Simulation summary

third transition state in the aqueous cleavage of the Si-Si bond of SiH(OH)-SiH2 in the ring SiH(OH)(SiH2)5 (a cluster model of amorphous silicon) by HF2⁻, 3 further explicit waters, etchant at 1 mol/L, associative path; at this point: 3 H transfers by ωB97M-V/SMD//B3LYP-D4 → intrinsic atomic orbital charge on the central Si 1.29 e, intrinsic atomic orbital charge on the leaving Si -0.13 e
otherwise H-covered Ge(001)-2×1, reaction SiH3CH3(g) → SiH2CH3* + H* (dissociative adsorption; SiH2CH3 goes to the Ge atom and H to the Sn atom) at the two atoms of one dimer (bare Ge and bare Sn), 2.56 nm² cell by r²SCAN+rVV10 (remark: not checked against measurements) → adsorption energy before reaction (negative if bound) -0.51 eV, reaction energy (from the separated reactants to the product) -1.40 eV